PET-OMat-S (machine-learned potential) predicts that MgHg4Se4Te (I-4m2) (+1.2% biaxial strain in the (001) plane) has a softest optical mode frequency at q = 0 (negative if unstable) of 18.64 cm⁻¹.
DFT (PBEsol) gives orthorhombic Zn₃BeS₂Se₂ (Amm2) a softest optical mode frequency at q = 0 (negative if unstable) of 59.97 cm⁻¹, an ε∞ (isotropic average) of 6.454, a mean phonon thermal conductivity κph at a temperature of 300 K of 13.38 W/mK, a Tr(κL)/3 at 300 K with zero isotopic mass variance of 14.02 W/mK and a directionally averaged long-wavelength refractive index of 2.541.
PET-OMat-S (machine-learned potential) predicts that hexagonal PdScP (P6̄2m) has a softest optical mode frequency at q = 0 (negative if unstable) of 81.69 cm⁻¹.
hybrid DFT (HSE06) gives cubic AlLu (Pm3̄m) (ε_[001] = +1.6%, uniaxial) a softest optical mode frequency at q = 0 (negative if unstable) of 229.8 cm⁻¹.
DFT (r2SCAN) predicts that La2Mn2O3Te2 (I4/mmm) (-2.4% biaxial strain in the (100) plane, other dimensions held) has a softest optical mode frequency at q = 0 (negative if unstable) of 68.56 cm⁻¹.
BEEF-vdW gives trigonal PbCdTeO₆ (P312) a softest optical mode frequency at q = 0 (negative if unstable) of 70.03 cm⁻¹.
DFT (r2SCAN) gives orthorhombic BeHgMgS₃ (Imm2) a softest optical mode frequency at q = 0 (negative if unstable) of 34.77 cm⁻¹, an ε∞ (isotropic average) of 5.432 and a directionally averaged long-wavelength refractive index of 2.331.
SevenNet-l3i5 (machine-learned potential) predicts that monoclinic ZnAgSO₄F (C2/c) has a softest optical mode frequency at q = 0 (negative if unstable) of 14.64 cm⁻¹.